Computed values

Within r2SCAN and r2SCAN+rVV10, P-phase MoCu₂S₄ is found to have a highest polar longitudinal frequency of 471 cm-1.